Computed values

Q: What does RPBE + dilute-defect thermodynamics give for Ni5Al3 [Cmmm] (0.2 at.% excess Al, with the a axis shorter than b) (remark: the same calculation in r2SCAN missed its lab check on diffusion in compounds; a lower path may exist)?
A: The apparent activation energy for a-axis diffusion by the Al vacancy mechanism at 300 °C, vacancy formation plus migration is 3.77 eV, the total effective activation energy Qa for diffusion parallel to the a axis by the Al antisite/vacancy defect pair at 300 °C, sum of formation and migration terms is 2.71 eV, the total effective activation energy along a for diffusion by vacancy pairs (divacancies) at 300 °C, formation plus migration is 3.68 eV and the total effective diffusion barrier (formation + migration) for Al_i along [100] at 300 °C is 4.23 eV.

Q: What does r2SCAN+rVV10//rev-vdW-DF2 give for the reaction Ru(CH2CHCH2)2(cod)* + O* → Ru(CH2CHCH2)(cod)* + CH2CHCH2O* on Ru(0001) (cod: 1,5-cyclooctadiene) (remark: this method puts whole depositions too far uphill)?
A: The surface reaction energy ΔE, each adsorbate in its own cell is -1.64 eV.

Task: estimate the harmonic transition-state theory on r2SCAN+rVV10//rev-vdW-DF2 result for the decomposition of HCOOH* to COOH* + H* on the (110) surface of molybdenum precovered with ethylbenzene at 1.7 molecules per square nanometer (1.75 nm² cell, PhEt: ethylbenzene) (remark: the same calculation in rev-vdW-DF2 missed its lab check on clean surfaces' barriers; the barrier may be too high, as the path starts above the reactants' lowest state; the search may have missed a lower arrangement of the layer; any barrier to entering the layer is left out).
Answer: log10(reaction probability per collision from the gas) at 300 °C, site blocking by the layer ignored 0.0

Q: What does DD-RSH-CAM give for interstitial Cu in wurtzite GaN [P63mc] (remark: not converged with the cell's size; a lower state may be missing; less sure for a partly filled d or f shell; this method missed its lab check)?
A: The (2+/+) double donor level above the valence band is 0.62 eV and the (2+/+) double donor level below the conduction band is 3.02 eV.

Task: estimate the r2SCAN with HSE06 band edges result for a Zr_{Hf} center in ferroelectric orthorhombic HfO2 (remark: the carriers may be the host's own; a charge may not be stable).
Answer: 0–0 transition energy for hole capture starting from charge state -4 5.43 eV, relaxation energy for hole capture in charge state -4 0.82 eV, mean phonon energy ħω for hole capture at q = -4 49 meV, Huang–Rhys factor S (lower bound, hole capture, q = -4) 16.5, ΔEb (classical, nonradiative hole capture, q = -4) 6.50 eV and luminescence band width at 300 K for capture of a hole by the defect with charge -4 0.55 eV

Q: What does transition-state theory with Eckart tunneling on CCSD(T)//ωB97X-D3(BJ) give for the gas-phase oxygen transfer MoO2Br2 + CO → MoOBr2 + CO2 (remark: the same calculation in ωB97M-V missed its lab check on rates; needs a change of spin, so may be far slower; its basis overbinds saddles with such heavy atoms, so the barrier is probably too low)?
A: The log10(k∞/cm³ molecule⁻¹ s⁻¹) at 100 °C on the singlet surface is -33.0, the log10(k∞/cm³ molecule⁻¹ s⁻¹) at 200 °C on the singlet surface is -28.9, the log10(k∞/cm³ molecule⁻¹ s⁻¹) at 300 °C on the singlet surface is -26.2 and the log10(k∞/cm³ molecule⁻¹ s⁻¹) at 400 °C on the singlet surface is -24.3.

Task: estimate the HSE06 result for Ir on Si's site in 3C-SiC [F-43m].
Answer: distance between Ir and its nearest neighbor C in the +1 charge state 1.97 Å, Ir displacement from the ideal lattice site, charge state +1 0.01 Å, distance between Ir and its nearest neighbor C in the 0 charge state 1.99 Å and Ir displacement from the ideal lattice site, charge state 0 0.01 Å

Task: estimate the LAK on r2SCAN geometries result for an O atom (bonded to 2 In, 1 Ga and 1 Zn; 3.74 Å from the defect) at interstitial H (charge -1; as H on metal; nearest metals In at 1.9 Å, Zn at 2.0 Å, In at 2.0 Å, Ga at 3.2 Å and In at 3.5 Å) in In-Ga-Zn oxide (amorphous, 4:1:1 metal atomic ratio) (remark: such values missed their lab check; a learned potential made the glass; usually not the lowest form at this charge).
Answer: ¹⁷O QCC (C_Q) 2.39 MHz

Q: What does transition-state theory on ωB97M-V//r2SCAN+rVV10 give for the reaction Si3H8(g) → SiH(SiH3)2* + H* (dissociative adsorption; SiH(SiH3)2 goes to the Ge atom and H to the Si atom) at the two atoms of one dimer (bare Si and bare Ge) on 2×1-reconstructed Si(001), otherwise H-terminated (A = 2.36 nm² per surface cell) (remark: r2SCAN+rVV10 missed its lab check on barriers)?
A: The base-10 logarithm of the rate constant (s⁻¹) at 800 °C, with the adsorbed state as the initial state is 10.2 and the base-10 logarithm of the rate constant (s⁻¹) at 1000 °C, with the adsorbed state as the initial state is 10.6.

Task: estimate the r2SCAN on r2SCAN+rVV10 geometries result for intact adsorbed BuSH on clean (110) surface of NiAl (surface concentration Γ = 1.08 nm⁻²).
Answer: work function after adsorption 3.82 eV

Q: What does r2SCAN+rVV10 give for single Ag atom on freestanding 1T-TiS2 monolayer with two S vacancies at nearest sites on opposite faces (TS for passing through the sheet)?
A: The distance of the atom from the monolayer mid-plane is 0.00 Å, the net atomic charge of Ag from Bader analysis is 0.24 e, the closest Ag–S distance is 2.49 Å, the closest Ag–Ti distance is 2.61 Å and the ΔE_def(sheet) is 0.98 eV.

Q: What does B2GP-PLYP-D3(BJ)//ωB97X-D3(BJ) give for the gas-phase dissociative electron attachment e⁻ + CoMe(CO)3 → CoMe(CO)2⁻ + CO (remark: not checked against measurements; the double hybrid and the other functionals disagree; a ground state's spin is unsure)?
A: The minimum energy thermochemically required for the reaction at 0 K is 1.27 eV.

Task: estimate the LAK result for tetragonal Hf2Ge [I4/mcm, no. 140] (at the r2SCAN equilibrium geometry).
Answer: a-axis ρ₀λ figure of merit in the constant-mean-free-path approximation 30.7 ×10⁻¹⁶ Ω m², (ρ₀λ)_c, constant mean free path 11.4 ×10⁻¹⁶ Ω m² and product of bulk resistivity and electron mean free path ρ0λ (constant λ, conductivity averaged over directions) 19.6 ×10⁻¹⁶ Ω m²

Task: estimate the PBEsol + Landauer transport result for Σ5 (210)[001] symmetric tilt grain boundary of Cu3Au-type Al3Sc with substitutional Ta on Sc sites (solute concentration per unit boundary area: 0.89 nm⁻²) (remark: the same calculation in r2SCAN missed its lab check on pure metals' clean boundaries; may not be converged).
Answer: ΔRA relative to the clean boundary 0.050 fΩ m², area-specific resistance 1.53 fΩ m², average electron reflection coefficient 46.9 % and Landauer conductance per unit cross-sectional area 0.3071 ×10¹⁵ S/m²

Task: estimate the HSE06 ΔSCF on r2SCAN geometries result for an O_{N} center in beta-Si3N4 (charge +1, on the N site with 3 Si at 1.73 Å, atom: N with 3 Si at 1.71 to 1.75 Å, 2.8 Å from the defect) (remark: such values missed their lab check).
Answer: N 1s core-level shift relative to the same site in the perfect crystal 0.76 eV and N 1s XPS chemical shift vs. the mean of all nitrogen sites in the defect-free crystal 0.86 eV

Task: estimate the B2GP-PLYP-D3(BJ)//ωB97X-D3(BJ) result for the gas-phase dissociation SnEt3Cl → SnEt2Cl + C2H5 (remark: not checked against measurements).
Answer: 0 K bond dissociation energy 2.71 eV